Simulation summary

Within GGA-PBEsol, a (101̄2)-oriented Zr₄GaN₂ surface in #194 is found to have a surface formation energy of 2.01 J m-2.
Within r²SCAN, a (0001)-oriented WAl₅ surface in #182 is found to have a surface formation energy of 1.74 J m-2.
Within r²SCAN, the (001) surface of ZrTiN in Pmmn is found to have a surface formation energy of 1.95 J m-2.
Within r²SCAN, the (110) surface of B2 ScCu in Pm-3m is found to have a surface formation energy of 1.41 J m-2.
The (22-1) surface of Cd7ZnIn16Br32 in C2/m was studied in r²SCAN, where its surface formation energy equals 0.11 J m-2.
Within GGA-PBEsol, the (103) surface of TiV2C2 in Immm is found to have a surface formation energy of 2.43 J m-2.
a (301)-oriented rutile TiO₂ surface in #136 was studied in r²SCAN, where its surface formation energy equals 1.09 J m-2. As measured, TiO2 (rutile, P42/mnm) has a mean surface energy of 2.2 J/m² (anhydrous surface).
Within r²SCAN, a (112̄0)-oriented YMgAu surface in #189 is found to have a surface formation energy of 1.11 J m-2.
The (101) surface of Mg4Te3S in Pmm2 was studied in r²SCAN, where its surface formation energy equals 0.53 J m-2.
Within r²SCAN+rVV10, a (211)-oriented Cd₂SnGeP₄ surface in #82 is found to have a surface formation energy of 0.89 J m-2.
a (213̄0)-oriented BaSi₃O₄ surface in #190 was studied in r²SCAN (remark: perhaps lowered by a distortion), where its surface formation energy equals 0.10 J m-2.
The (010) surface of Zr8C4O3 in C2/m was studied in GGA-PBEsol, where its surface formation energy equals 1.70 J m-2.
Within r²SCAN, a (011̄)-oriented KAg₂₃S₈F₈ surface in #1 is found to have a surface formation energy of 0.37 J m-2.
The (10-12) surface of Sc5Si3 in P63/mcm was studied in r²SCAN+rVV10, where its surface formation energy equals 1.59 J m-2.
Within r²SCAN, the (111) surface of TmIr in Pm-3m is found to have a surface formation energy of 1.92 J m-2.
Within r²SCAN+rVV10, the (010) surface of Sr2BeO3 in Cmce is found to have a surface formation energy of 0.87 J m-2.
a (0001)-oriented CaHf₂N₃ surface in #164 was studied in r²SCAN, where its surface formation energy equals 1.71 J m-2.
Within r²SCAN, a (211)-oriented α-Ta₅Si₃ surface is found to have a surface formation energy of 2.80 J m-2.
Within r²SCAN+rVV10, a (101̄0)-oriented K₄BaI₆ surface in #167 is found to have a surface formation energy of 0.19 J m-2.
Within r²SCAN, a (001)-oriented V₃MnIr₄ surface in #65 is found to have a surface formation energy of 2.88 J m-2.
a (001)-oriented CaScSb surface in #139 was studied in r²SCAN+rVV10, where its surface formation energy equals 0.58 J m-2.
Within GGA-PBEsol, a (101̄0)-oriented Cu₂ZrSn surface in #194 is found to have a surface formation energy of 1.63 J m-2.
The (114) surface of WCr2 in I4/mmm was studied in r²SCAN, where its surface formation energy equals 3.24 J m-2.
a (011)-oriented Mo₂BeB surface in #38 was studied in r²SCAN, where its surface formation energy equals 3.62 J m-2.